First-principles data

Crystal	Case	Method	Remark	Result
hydroxylated monoclinic HfO2(-111), with 2.3 terminal OH and 2.3 bridging OH per nm²	reaction O-H* + AlEt3 → O-AlEt2* + C2H6 (first ligand exchange), 1.31 nm² cell	ωB97M-V//r2SCAN+rVV10	not checked against measurements	ΔE_ads before reaction (negative if bound) -2.17 eV; reaction energy at the most stable site found, from separated reactants to separated products -3.65 eV
Σ99 (7 7 10)[1-10] symmetric tilt grain boundary in bcc Ta	-	GGA-PBEsol	not checked against measurements; may depend on the cell's size	work of separation 4.70 J m-2